Calculated properties

Crystal; Symmetry; Method; Result
Os₄Al₁₃; C2/m, #12; r²SCAN; "plasma frequency 3.08 eV; rms Fermi velocity 4.46 ×10⁵ m/s; resistivity times mean free path 25.2 ×10⁻¹⁶ Ω m²; lowest plasma frequency 1.76 eV; highest plasma frequency 4.60 eV; resistivity times mean free path along best axis 12.5 ×10⁻¹⁶ Ω m²"
Mn4InGeC2; P-6m2; r²SCAN; "mean Bader basin volume (Mn) 9.9 Å³; mean Bader basin volume (In) 20.4 Å³; mean Bader basin volume (Ge) 16.9 Å³; mean Bader basin volume (C) 10.1 Å³"
LaCoPN; P4/nmm, #129; r²SCAN; "shear modulus 95.6 GPa; Young's modulus 240 GPa; Poisson ratio 0.26; density 6.96 g/cm³; hydrostatic bulk modulus 163 GPa; universal anisotropy index 0.04"
NiSnSe; Pca2₁, #29; r²SCAN; "colour CIELAB (L*) 80; colour CIELAB (a*) 1; colour CIELAB (b*) 2; colour CIELAB (C*) 3"
RbAg3S2; C2/m; r²SCAN; distance to the next valence band 0.01 eV
C₄H₂KN₅O₆; P2₁/c, #14; HSE06; calculated band gap 2.9 eV
Ti₄AsPN₂; P6̄m2, #187; r²SCAN; "reflectance (450 nm) 54 %; reflectance (550 nm) 56 %; reflectance (633 nm) 55 %; reflectance (650 nm) 55 %"
NbMnPt₂; P4/mmm, #123; r²SCAN; "colour CIELAB (L*) 82; colour CIELAB (a*) -2; colour CIELAB (b*) 2; colour CIELAB (C*) 3"
Pd₈As; I4/mmm, #139; r²SCAN; "absorption of a small sphere in water (400 to 700 nm) 16 μm²/μm³; absorption of a small sphere in water (700 to 1350 nm) 2.9 μm²/μm³"
Rb₂KGdCl₆; Fm3̄m, #225; r2SCAN+rVV10; highest NQR line (Cl) 1.20 MHz
C₃₀H₃₀O₄; P1̄, #2; r2SCAN+rVV10; mean electron mass 17.00 electron masses
Mg₄Pd₂Ag₃; P3̄m1, #164; r²SCAN; "states at the Fermi level per eV per atom of its element (Pd 4d) 0.16; states at the Fermi level per eV per atom of its element (Ag 4d) 0.035"
C₂₂H₁₈F₄I₂N₂S₂; P1̄, #2; r2SCAN+rVV10; volume 11 Å³ per atom
BaMgPdZn; R3m, #160; r²SCAN; volume 26 Å³ per atom
Fr₂YInBr₆; Fm3̄m, #225; r2SCAN+rVV10; highest NQR line (Br) 35.6 MHz
CuReF6; P-1; HSE06; calculated band gap 2.2 eV